Computed values

PBEsol gives substitutional iron in body-centered cubic Nb (1 in 32) a substitution energy of 0.06 eV.

PBEsol predicts that substitutional lithium in hcp Co (1 in 36) has a substitution energy of 0.79 eV.

LDA gives titanium replacing vanadium in trigonal VTe₂ (space group P-3m1) (1 in 9) (remark: doubtful) a substitution energy of -1.33 eV.

OFR2 gives Ta substituting for V (10-fold site) in VNi (space group Pnma) (1 in 16) (remark: doubtful: it includes the strain energy of another functional's geometry) a substitution energy of -0.01 eV.

LDA gives iron replacing tin in a sheet of SnSeTe (1 in 8) (remark: doubtful: it includes the strain energy of another functional's geometry) a substitution energy of -0.29 eV.

HSE06 gives tin replacing vanadium in rhombohedral Mg₃V₂O₈ (space group R-3m) (1 in 4) (remark: doubtful: it includes the strain energy of another functional's geometry) a substitution energy of 6.66 eV.

OFR2 predicts that calcium replacing magnesium in cubic MgIr₂In (space group Fm-3m) (1 in 8) (remark: doubtful: it includes the strain energy of another functional's geometry) has a substitution energy of 0.76 eV.

r2SCAN predicts that lanthanum replacing strontium in orthorhombic Sr₂Cu₃InSn₄ (space group C222) (1 in 6) has a substitution energy of -0.52 eV.

PET-OMAD-S (machine-learned potential) predicts that indium replacing lead (site 1 of 2) in rhombohedral Pb₂ZrNbO₆ (space group R3m) (1 in 8) has a substitution energy of -0.78 eV.

HSE06 gives sodium replacing palladium in B20 PdAl (1 in 16) (remark: doubtful) a substitution energy of 3.29 eV.

PBEsol predicts that lead replacing aluminum in monoclinic Ti₅ZnAl₂ (space group C2/m) (1 in 8) (remark: doubtful: it relaxed to a cell whose proportions differ from the given one's by over 8%) has a substitution energy of 1.14 eV.

r²SCAN+SOC gives zinc replacing gallium in hexagonal ordered Nb₂In₀.₅Ga₀.₅B (space group P-6m2) (1 in 4) a substitution energy of 0.87 eV.

HSE06+D3(BJ) gives P substituting for O (site 2 of 3) in GeS2O8 (space group C2/m) (1 in 24) a substitution energy of 4.87 eV.

PBEsol predicts that Fe substituting for Pb (3-fold site) in Pb3O4 (space group P42/mbc) (1 in 12) has a substitution energy of 1.02 eV.

WC gives Li substituting for Ag in Sc4AgCu2Ga (space group R-3m) (1 in 4) (remark: doubtful: it includes the strain energy of another functional's geometry) a substitution energy of 0.99 eV.

SevenNet-l3i5 (machine-learned potential) predicts that copper replacing ruthenium (8-fold site) in rhombohedral Ru₂RhCoAl₄ (space group R3m) (1 in 8) has a substitution energy of 0.68 eV.